Calculations on the reaction SiH2Cl2(g) → SiH2Cl* + Cl* (dissociative adsorption) at two neighbouring top atoms (bare C and bare C) on otherwise H-terminated 4H-SiC(000-1) (0.98 nm² simulation cell) with RPBE//r²SCAN+rVV10 (remark: not checked against measurements; its electronic state is in doubt) yield a ΔE<sub>ads</sub> before reaction (negative if bound) of 0.20 eV.
Calculations on the etch step (*O)2SiF2 + MeOH(g) → (*O)SiF2(OCH3) + *OH (MeOH breaking the Si-O back bond; once the site has reacted with 1 HF) on single-silanol-terminated (101) surface of α-cristobalite SiO<sub>2</sub> with a hydroxyl density of 4.9 nm⁻² (lateral cell size: 1.63 nm²) with HSE06-D3(BJ)//r²SCAN+rVV10 with a ωB97M-V cluster correction (remark: not checked against measurements) yield an energy of adsorption before reaction (negative = favourable) of -0.78 eV and an E(product) − E(separated reactants) of -0.09 eV.
Calculations on the etch step *AsH + HF(g) → F (on 1 Ga) + *AsH-H (HF splitting its H-F bond) on GaAs(110), with one OH on each top Ga and one H on each top As (1.35 nm² cell) with r²SCAN+rVV10 (remark: not checked against measurements; the surface is metastable, as it has a lower form) yield an adsorption energy of the reactant in the initial state, negative when bound of -0.89 eV and an E(product) − E(separated reactants) of -0.07 eV.
With HSE06-D3(BJ)//r²SCAN+rVV10, we obtain for the etch step H2O2(g) → H2O (near the surface, with no covalent bond to it) + O (on the site's own Si and its neighbour Si), with the surface's Si-Si parted (the first reaction of H2O2 near the Si-H end group's bond of (*Si)2(*SiH)SiH) on Si(100)-(2×1), with one H on each dimer atom (1.18 nm² cell) (remark: not checked against measurements) an adsorption energy of the reactant in the initial state, negative when bound of -0.27 eV and an E(product) − E(separated reactants) of -5.24 eV.
With rev-vdW-DF2//r²SCAN+rVV10, we obtain for the ligand transfer F* + BCl3 → Cl* + BFCl2, which hands Cl to a top Zr atom (originally bonded to 5 F and 3 O) on fluorinated (-111) facet of m-ZrO<sub>2</sub> carrying 18.0 F per square nanometre (in-plane supercell area: 1.33 nm2) (remark: not checked against measurements; the starting site has a lower form; the surface is metastable, as it has a lower form) an adsorption energy of the reactant in the initial state, negative when bound of -0.33 eV, a ΔE<sub>rxn</sub> (separated reactants → separated products) of -0.15 eV and a ΔE from separated reactants to adsorbed products, prior to desorption of 0.21 eV.
Calculations on the reaction SiH2Cl2(g) → SiH2Cl* + Cl* (dissociative adsorption) at the two atoms of one dimer (bare Si and bare Si) on otherwise H-covered Si(001)-2×1, with one P atom just under the site (2.36 nm² cell) with HSE06-D3(BJ)//r²SCAN+rVV10 (remark: not checked against measurements) yield a ΔE<sub>ads</sub> before reaction (negative if bound) of -0.47 eV.
Calculations on the reaction SiH2Cl2(g) → SiH2Cl* + Cl* (dissociative adsorption; SiH2Cl goes to the N atom and Cl to the Ga atom) at two bonded surface atoms (bare Ga and bare N) on clean GaN(11-20) (1.14 nm² cell) with HSE06-D3(BJ)//r²SCAN+rVV10 (remark: not checked against measurements) yield a pre-reaction adsorption energy (negative = energetically favorable) of -1.33 eV and an energy of reaction from isolated reactants to product of -2.69 eV.
With r²SCAN+rVV10, we obtain for the ligand transfer F* + AlCl(CH3)2 → CH3* + AlFCl(CH3), which hands CH3 to a top Al atom (originally bonded to 3 O and 3 F) on fluorinated α-Al2O3(0001), with 15.3 F per nm² (1.37 nm² cell) (remark: not checked against measurements) an adsorption energy of the reactant in the initial state, negative when bound of -0.40 eV and a reaction energy from the separated reactants to the separated products, in the surface's lowest form found of 1.01 eV.
Calculations on the reaction BCl3(g) + H* → BCl2* + HCl(g) (exchange with a surface group; the two bonds swap partners) at a surface Ge atom next to Si on H/Si(001)-(2×1) (2.36 nm² simulation cell) with ωB97M-V//r²SCAN+rVV10 (remark: not checked against measurements) yield a ΔE<sub>ads</sub> before reaction (negative if bound) of -0.32 eV, a ΔE<sub>rxn</sub> from the separated reactants to the separated products of 0.48 eV, an energy of the adsorbed products relative to the separated reactants, before desorption of 0.28 eV and an energy cost of desorbing the gaseous product from the surface of 0.20 eV.
With r²SCAN+rVV10, we obtain for the reaction O-H* + AlMe3 → O-AlMe2* + CH4 (first ligand exchange) on monoclinic HfO<sub>2</sub>(-111) ALD starting surface with 2.3 terminal hydroxyls and 2.3 bridging hydroxyls (OH) per nm² (1.31 nm² simulation cell) (remark: not checked against measurements) a ΔE<sub>ads</sub> before reaction (negative if bound) of -2.17 eV, a ΔE<sub>rxn</sub> from the separated reactants to the separated products of -3.20 eV, a reaction energy at the most stable site found, from separated reactants to separated products of -3.37 eV, an energy of the adsorbed products relative to the separated reactants, before desorption of -3.32 eV and an energy cost of desorbing the gaseous product from the surface of 0.12 eV.
With r²SCAN+rVV10, we obtain for the reaction SiH4(g) + H* → SiH3* + H2(g) (exchange with a surface group; the molecule's Si atom gives one of its own H atoms to the leaving group, and takes the surface's) at a surface Ge atom on H/Ge(001)-(2×1) (2.56 nm² simulation cell) (remark: not checked against measurements) a ΔE<sub>ads</sub> before reaction (negative if bound) of -0.21 eV, a ΔE<sub>rxn</sub> from the separated reactants to the separated products of -0.30 eV, an energy of the adsorbed products relative to the separated reactants, before desorption of -0.32 eV and an energy cost of desorbing the gaseous product from the surface of 0.02 eV.
Calculations on the etch step CH3Cl(g) → CH3 (on 1 O) + Cl (on 1 W) (CH3Cl breaking its C-Cl bond) on uncovered monoclinic WO<sub>3</sub> (001) (in-plane supercell area: 1.08 nm2) with HSE06-D3(BJ)//r²SCAN+rVV10 (remark: not checked against measurements) yield an adsorption energy of the reactant in the initial state, negative when bound of -0.68 eV and an E(product) − E(separated reactants) of -0.07 eV.
Calculations on the ligand transfer F* + HCl → Cl* + HF, which hands Cl to a top In atom (originally bonded to 3 O and 3 F) on fluorinated bixbyite In<sub>2</sub>O<sub>3</sub>(111) with 3.4 F/nm² (in-plane supercell area: 1.78 nm2) with RPBE//r²SCAN+rVV10 (remark: not checked against measurements) yield an adsorption energy of the reactant in the initial state, negative when bound of 0.10 eV, a ΔE<sub>rxn</sub> (separated reactants → separated products) of -0.18 eV, a ΔE from separated reactants to adsorbed products, prior to desorption of -0.70 eV and a desorption energy of the gaseous reaction product of 0.52 eV.
With rev-vdW-DF2//r²SCAN+rVV10, we obtain for the reaction N-SiH2I* + NH2 → N-SiH2(NH2)* + I (ligand's substitution by a radical; following N-H* + SiH2I2 → N-SiH2I* + HI; the grafted Si is bonded to one NH of the surface) on β-phase Si<sub>3</sub>N<sub>4</sub>(0001) at coverages of 6.0 NH<sub>2</sub> nm⁻² and 6.0 NH nm⁻² (computational cell spanning 1.50 nm^2) (remark: not checked against measurements) a pre-reaction adsorption energy (negative = energetically favorable) of -0.12 eV, a ΔE<sub>rxn</sub> (separated reactants → separated products) of -0.98 eV, a reaction energy ΔE<sub>r</sub> before product desorption, referenced to the separated reactants of -1.51 eV and a ΔE for desorption of the volatile product of 0.53 eV.
Calculations on the reaction SiMe3(NMe2) → SiMe3* + NMe2* (dissociative adsorption) on bare Cu(100) (1.01 nm² cell) with RPBE//r²SCAN+rVV10 (remark: not checked against measurements) yield a ΔE<sub>ads</sub> before reaction (negative if bound) of 0.67 eV and an energy of the product relative to the separated reactants of 1.35 eV.
Calculations on the reaction O-H* + SiMe3(NMe2) → O-SiMe3* + HNMe2 (first ligand exchange) on bixbyite Y<sub>2</sub>O<sub>3</sub>(111) ALD starting surface with 3.1 bridging hydroxyls (OH) per nm² (1.94 nm² simulation cell) with rev-vdW-DF2//r²SCAN+rVV10 (remark: not checked against measurements) yield a ΔE<sub>ads</sub> before reaction (negative if bound) of -0.71 eV, a ΔE<sub>rxn</sub> from the separated reactants to the separated products of -0.98 eV, an energy of the adsorbed products relative to the separated reactants, before desorption of -1.85 eV and an energy cost of desorbing the gaseous product from the surface of 0.87 eV.
With r²SCAN+rVV10, we obtain for the ligand transfer F* + SiCl(CH3)3 → Cl* + SiF(CH3)3, which hands Cl to a top La atom (originally bonded to 9 F) on LaF<sub>3</sub>(0001) surface (in-plane supercell area: 1.33 nm2) (remark: not checked against measurements) an adsorption energy of the reactant in the initial state, negative when bound of -0.63 eV, a ΔE<sub>rxn</sub> (separated reactants → separated products) of -0.55 eV and a ΔE from separated reactants to adsorbed products, prior to desorption of -0.30 eV.
Calculations on the ligand transfer O* + TiF4 → O-TiF3* + F*, which hands F to a top Mo atom (originally bonded to 6 O) on bare (010) face of alpha-phase MoO<sub>3</sub> (in-plane supercell area: 1.29 nm2) with RPBE//r²SCAN+rVV10 (remark: not checked against measurements; the slab may be too thin) yield an adsorption energy of the reactant in the initial state, negative when bound of 0.46 eV and an E(product) − E(separated reactants) of 1.47 eV.